Calculated properties

an extra Sn atom in amorphous Si2N2O, mean over cells' lowest sites | DD-PBE0 on r2SCAN geometries (remark: not checked against measurements; a learned potential made the glass; the guest binds to a flaw of the glass in some cells) | transition level above valence band (+2/0) 2.45 eV
ordered inverse spinel Zn$_{2}$SnO$_{4}$ [P4$_{1}$22, no. 91], Na substitutional on Sn ($\mathrm{Na_{Sn}}$) | r2SCAN with HSE06 band edges (remark: a charge may not be stable) | zero phonon line (electron capture at charge 0) 1.64 eV | relaxation energy (electron capture at charge 0) 1.29 eV | mean phonon energy (electron capture at charge 0) 82 meV | lower bound on the Huang Rhys factor (electron capture at charge 0) 15.8 | classical barrier to nonradiative capture (electron capture at charge 0) 0.02 eV
bixbyite In$_{2}$O$_{3}$, complex of a N substitutional on O and a Sn substitutional on In ($\mathrm{N_{O}}$–$\mathrm{Sn_{In}}$), charge +1, spin 1/2, on the In site with 6 O at a mean 2.18 Å, about C1 symmetry, nucleus: O with 1 Sn at 2.11 Å and 3 In at 2.21 to 2.29 Å, 2.82 Å from the atom with the most spin | r2SCAN on HSE06 geometries (remark: in a test radical the isotropic part was over 25% off the all-electron value) | isotropic ¹⁷O hyperfine coupling a -9.44 MHz | axial ¹⁷O hyperfine coupling b (A∥ = a + 2b) -8.03 MHz
amorphous In-Ga-Zn oxide (In:Ga:Zn = 10:1:1), O atom (bonded to 2 In, 1 Ga and 1 Zn; 2.75 Å from the defect) at an O vacancy holding one H (charge -1; as H on metal; the missing O was bonded to 2 In and 1 Ga; nearest metals In at 1.6 Å, In at 2.1 Å, Ga at 2.4 Å, Zn at 3.6 Å and In at 3.9 Å) | r2SCAN (remark: such values missed their lab check; a learned potential made the glass; it may ionize in a larger cell; metals trap two of the electrons, and in HSE06 such forms are almost never as stable as charge +1) | quadrupole coupling C_Q of ¹⁷O 2.19 MHz | field-gradient asymmetry η 0.26
h-BN, complex of an Al substitutional on B and a N antisite on the B site ($\mathrm{Al_{B}}$–$\mathrm{N_{B}}$), at the measured lattice, charge -1, spin 1/2, about C1 symmetry, nucleus: N with 2 B at 1.41 Å and 1 Al at 1.80 Å, 3.4 Å from the atom with the most spin | r2SCAN on HSE06 geometries (remark: this charge is never the stable one; a lower, rearranged state exists; in a test radical the isotropic part was over 25% off the all-electron value) | isotropic ¹⁴N hyperfine coupling a 12.9 MHz | axial ¹⁴N hyperfine coupling b (A∥ = a + 2b) 2.72 MHz
Mo–O bond cleavage in MoO$_{2}$(OH)-OMoO$_{2}$OH (a cluster model of MoO$_{3}$) by F⁻ in aqueous solution, 2 extra explicit H2O, [etchant] = 1 M, incoming ligand coordinates to the metal first | LC-ωPBE-D3(BJ)/SMD//B3LYP-D4 (remark: this method missed its lab check; includes the metal's uptake of water; the metal may hold too few waters; forms with a further bridge, which can be much lower, were left out) | Gibbs energy of the reactant complex relative to the separated reactants (25 °C) -28.3 kJ/mol | Gibbs energy of the first transition state relative to the separated reactants (Mo-F forms and H transfer, 25 °C) -17.8 kJ/mol | Gibbs energy of the intermediate relative to the separated reactants (with the bond whole and a new group other than water on the metal, 25 °C) -56.1 kJ/mol | Gibbs energy of the second transition state relative to the separated reactants (Mo-O breaks and H transfer, 25 °C) -14.4 kJ/mol | Gibbs energy of the product complex relative to the separated reactants (25 °C) -28.9 kJ/mol
(001)-oriented polar orthorhombic Hf$_{0.5}$Zr$_{0.5}$O$_{2}$ film (space group Pca2_1) between two short-circuited RhAl(110) electrodes, monodomain ordered-alloy ferroelectric 8 cation layers thick, CsCl-type RhAl constrained to its in-plane lattice, abrupt interfaces, polarization with respect to Fm-3m fluorite | LDA on r2SCAN+rVV10 geometries (remark: the same calculation in r2SCAN+rVV10 missed its lab check; includes any change in the interface's bonding) | change in the electron barrier on polarization switching (pointing away from the electrode minus toward it) -0.66 eV
zinc-blende GaAs [F-43m], B on Ga's site next to a vacancy of Ga, charge -1, spin 1, about Cs symmetry, nucleus: As with 4 Ga at 2.45 to 2.48 Å, 6.87 Å from the atom with the most spin, mean of 2 alike | PBEsol on HSE06 geometries (remark: the isotropic part lacks core polarization; in a test radical the isotropic part was over 25% off the all-electron value) | isotropic ⁷⁵As hyperfine coupling a 7.78 MHz | axial ⁷⁵As hyperfine coupling b (A∥ = a + 2b) 7.87 MHz